BaCo2Ge2 [I4/mmm], (100) surface, 4.0 Å film
functional: MS0
remark: doubtful
electron spin polarization in an energy window around E_F: 31.43 %

TiRuRhZn, (110)-oriented film, about 8 Å thick, with Pd for the outermost Rh
functional: GGA-PBEsol
vacuum work function: 4.57 eV

Ge₂SiN₄ [I-42d], aluminum-for-germanium substitution (Al_Ge), 12.5% Al
functional: mTASK
cell spin magnetic moment: 1 μ_B
largest local magnetic moment (spin contribution): 0.085 μ_B

Cr₂Pd₂C [R-3m]
functional: MACE-MPA-0 (machine-learned potential)
compression modulus: 162 GPa

W4AlSe8 [F-43m]
functional: r2SCAN+D3(BJ)+SOC
N(E) within ~0.4 eV of E_F: 0.364 states/eV per atom

InGaNSb(100) surface [Pmn2₁], 9.6 Å film
functional: GGA-PBEsol
CBM depth below vacuum: 4.36 eV

InGeTe3 [P-31m]
functional: r2SCAN+D3(BJ)-ATM
volume per atom: 32.2 Å³/atom

ordered Mg₀.₄Cd₀.₂Zn₀.₄O [I-4m2], lanthanum-for-magnesium substitution (La_Mg), 1 in 10
functional: r²SCAN
unit cell dimension a: 3.326 Å
lattice constant c: 23.43 Å
average nearest-neighbor distance at the 4-coordinate dopant site: 2.281 Å
lattice volume change on a per-atom basis: 2.869 %